DFT results

LDA predicts that ScCrB4 in Cmmm has a reflectivity at 58.4 nm (TDDFT) of 27.3 %, a reflectivity at 30.4 nm (TDDFT) of 2.32 %, an inverse absorption coefficient α⁻¹ at 58.4 nm from time-dependent density functional theory of 8.9 nm and an inverse absorption coefficient α⁻¹ at 30.4 nm from time-dependent density functional theory of 11.6 nm.

r²SCAN gives Tc2Ir7C in P-6m2 a reflectivity at 58.4 nm (TDDFT) of 33.0 %, a reflectivity at 30.4 nm (TDDFT) of 1.78 %, an inverse absorption coefficient α⁻¹ at 58.4 nm from time-dependent density functional theory of 3.7 nm and an inverse absorption coefficient α⁻¹ at 30.4 nm from time-dependent density functional theory of 14.4 nm.

r²SCAN gives AlMgLa3S7 in P63 a reflectivity at 58.4 nm (TDDFT) of 5.3 %, a reflectivity at 30.4 nm (TDDFT) of 0.58 %, an inverse absorption coefficient α⁻¹ at 58.4 nm from time-dependent density functional theory of 13.0 nm, an inverse absorption coefficient α⁻¹ at 30.4 nm from time-dependent density functional theory of 83.0 nm and an optical penetration depth at 30.4 nm divided by that at 58.4 nm of 6.4.

r²SCAN predicts that UThB24 in P4/mmm has a reflectivity at 58.4 nm (TDDFT) of 34.0 %, a reflectivity at 30.4 nm (TDDFT) of 1.84 %, an inverse absorption coefficient α⁻¹ at 58.4 nm from time-dependent density functional theory of 6.8 nm and an inverse absorption coefficient α⁻¹ at 30.4 nm from time-dependent density functional theory of 34.0 nm.

LDA gives NbTc2Si in Fm-3m a reflectivity at 58.4 nm (TDDFT) of 29.8 %, a reflectivity at 30.4 nm (TDDFT) of 1.28 %, an inverse absorption coefficient α⁻¹ at 58.4 nm from time-dependent density functional theory of 7.2 nm and an inverse absorption coefficient α⁻¹ at 30.4 nm from time-dependent density functional theory of 10.8 nm.

r²SCAN gives W4B4C3 in P63/mmc a reflectivity at 58.4 nm (TDDFT) of 42.6 %, a reflectivity at 30.4 nm (TDDFT) of 0.52 %, an inverse absorption coefficient α⁻¹ at 58.4 nm from time-dependent density functional theory of 5.3 nm and an inverse absorption coefficient α⁻¹ at 30.4 nm from time-dependent density functional theory of 22.2 nm.

LDA predicts that Li7PS2 in P3m1 has a reflectivity at 58.4 nm (TDDFT) of 3.3 %, a reflectivity at 30.4 nm (TDDFT) of 0.06 %, an inverse absorption coefficient α⁻¹ at 58.4 nm from time-dependent density functional theory of 41.3 nm, an inverse absorption coefficient α⁻¹ at 30.4 nm from time-dependent density functional theory of 737.4 nm and an optical penetration depth at 30.4 nm divided by that at 58.4 nm of 17.8.

r²SCAN gives Ac3MgAlS7 in P63 a reflectivity at 58.4 nm (TDDFT) of 7.9 %, a reflectivity at 30.4 nm (TDDFT) of 0.37 %, an inverse absorption coefficient α⁻¹ at 58.4 nm from time-dependent density functional theory of 10.5 nm, an inverse absorption coefficient α⁻¹ at 30.4 nm from time-dependent density functional theory of 142.7 nm and an optical penetration depth at 30.4 nm divided by that at 58.4 nm of 13.6.

r²SCAN gives AlMgCe3S7 in P63 a reflectivity at 58.4 nm (TDDFT) of 4.7 %, a reflectivity at 30.4 nm (TDDFT) of 0.61 %, an inverse absorption coefficient α⁻¹ at 58.4 nm from time-dependent density functional theory of 14.6 nm, an inverse absorption coefficient α⁻¹ at 30.4 nm from time-dependent density functional theory of 66.5 nm and an optical penetration depth at 30.4 nm divided by that at 58.4 nm of 4.6.

r²SCAN predicts that Al3O3N in R-3m has a reflectivity at 58.4 nm (TDDFT) of 30.8 %, a reflectivity at 30.4 nm (TDDFT) of 1.09 %, an inverse absorption coefficient α⁻¹ at 58.4 nm from time-dependent density functional theory of 5.4 nm and an inverse absorption coefficient α⁻¹ at 30.4 nm from time-dependent density functional theory of 21.7 nm.

LDA predicts that Ru2TcB5 in P-6m2 has a reflectivity at 58.4 nm (TDDFT) of 39.3 %, a reflectivity at 30.4 nm (TDDFT) of 0.95 %, an inverse absorption coefficient α⁻¹ at 58.4 nm from time-dependent density functional theory of 5.4 nm and an inverse absorption coefficient α⁻¹ at 30.4 nm from time-dependent density functional theory of 23.4 nm.

LDA gives LiICl6 in R-3 a reflectivity at 58.4 nm (TDDFT) of 8.4 %, a reflectivity at 30.4 nm (TDDFT) of 0.27 %, an inverse absorption coefficient α⁻¹ at 58.4 nm from time-dependent density functional theory of 11.9 nm, an inverse absorption coefficient α⁻¹ at 30.4 nm from time-dependent density functional theory of 296.5 nm and an optical penetration depth at 30.4 nm divided by that at 58.4 nm of 24.9.

r²SCAN gives Cr2VC2 in Cmcm a reflectivity at 58.4 nm (TDDFT) of 27.1 %, a reflectivity at 30.4 nm (TDDFT) of 0.50 %, an inverse absorption coefficient α⁻¹ at 58.4 nm from time-dependent density functional theory of 5.9 nm and an inverse absorption coefficient α⁻¹ at 30.4 nm from time-dependent density functional theory of 22.3 nm.

r²SCAN predicts that OsMgB4 in Pbam has a reflectivity at 58.4 nm (TDDFT) of 30.4 %, a reflectivity at 30.4 nm (TDDFT) of 0.92 %, an inverse absorption coefficient α⁻¹ at 58.4 nm from time-dependent density functional theory of 8.8 nm and an inverse absorption coefficient α⁻¹ at 30.4 nm from time-dependent density functional theory of 32.5 nm.

r²SCAN predicts that PtW3 in P21/m has a reflectivity at 58.4 nm (TDDFT) of 39.2 %, a reflectivity at 30.4 nm (TDDFT) of 0.90 %, an inverse absorption coefficient α⁻¹ at 58.4 nm from time-dependent density functional theory of 4.7 nm and an inverse absorption coefficient α⁻¹ at 30.4 nm from time-dependent density functional theory of 12.9 nm.

r²SCAN gives MgLi2GeS4 in Pmn21 a reflectivity at 58.4 nm (TDDFT) of 5.1 %, a reflectivity at 30.4 nm (TDDFT) of 0.12 %, an inverse absorption coefficient α⁻¹ at 58.4 nm from time-dependent density functional theory of 28.6 nm, an inverse absorption coefficient α⁻¹ at 30.4 nm from time-dependent density functional theory of 263.7 nm and an optical penetration depth at 30.4 nm divided by that at 58.4 nm of 9.2.

LDA gives MoTc3AlB4 in Pmm2 a reflectivity at 58.4 nm (TDDFT) of 32.6 %, a reflectivity at 30.4 nm (TDDFT) of 0.91 %, an inverse absorption coefficient α⁻¹ at 58.4 nm from time-dependent density functional theory of 6.1 nm and an inverse absorption coefficient α⁻¹ at 30.4 nm from time-dependent density functional theory of 13.4 nm.

LDA gives Cs2MgMnCl6 in Fm-3m a reflectivity at 58.4 nm (TDDFT) of 13.9 %, a reflectivity at 30.4 nm (TDDFT) of 0.35 %, an inverse absorption coefficient α⁻¹ at 58.4 nm from time-dependent density functional theory of 10.2 nm, an inverse absorption coefficient α⁻¹ at 30.4 nm from time-dependent density functional theory of 141.9 nm and an optical penetration depth at 30.4 nm divided by that at 58.4 nm of 13.9.

r²SCAN gives Mo3Pt in P21/m a reflectivity at 58.4 nm (TDDFT) of 32.7 %, a reflectivity at 30.4 nm (TDDFT) of 4.23 %, an inverse absorption coefficient α⁻¹ at 58.4 nm from time-dependent density functional theory of 5.1 nm and an inverse absorption coefficient α⁻¹ at 30.4 nm from time-dependent density functional theory of 5.7 nm.

r²SCAN predicts that AlAsO4 in I41md has a reflectivity at 58.4 nm (TDDFT) of 24.7 %, a reflectivity at 30.4 nm (TDDFT) of 1.14 %, an inverse absorption coefficient α⁻¹ at 58.4 nm from time-dependent density functional theory of 4.8 nm and an inverse absorption coefficient α⁻¹ at 30.4 nm from time-dependent density functional theory of 22.2 nm.

r²SCAN predicts that olivine-type beryllium aluminium oxide has a reflectivity at 58.4 nm (TDDFT) of 29.6 %, a reflectivity at 30.4 nm (TDDFT) of 1.2 %, an inverse absorption coefficient α⁻¹ at 58.4 nm from time-dependent density functional theory of 4.5 nm and an inverse absorption coefficient α⁻¹ at 30.4 nm from time-dependent density functional theory of 20.8 nm.

r²SCAN predicts that aluminium antimonate (AlSbO4) in Cmmm has a reflectivity at 58.4 nm (TDDFT) of 21.9 %, a reflectivity at 30.4 nm (TDDFT) of 1.05 %, an inverse absorption coefficient α⁻¹ at 58.4 nm from time-dependent density functional theory of 6.1 nm and an inverse absorption coefficient α⁻¹ at 30.4 nm from time-dependent density functional theory of 15.9 nm.

LDA predicts that tetragonal SiS2 in I-42d has a reflectivity at 58.4 nm (TDDFT) of 10.5 %, a reflectivity at 30.4 nm (TDDFT) of 0.24 %, an inverse absorption coefficient α⁻¹ at 58.4 nm from time-dependent density functional theory of 19.9 nm, an inverse absorption coefficient α⁻¹ at 30.4 nm from time-dependent density functional theory of 324.8 nm and an optical penetration depth at 30.4 nm divided by that at 58.4 nm of 16.3.

r²SCAN gives RhIr8Pt in P4/m a reflectivity at 58.4 nm (TDDFT) of 29.9 %, a reflectivity at 30.4 nm (TDDFT) of 2.91 %, an inverse absorption coefficient α⁻¹ at 58.4 nm from time-dependent density functional theory of 3.5 nm and an inverse absorption coefficient α⁻¹ at 30.4 nm from time-dependent density functional theory of 14.2 nm.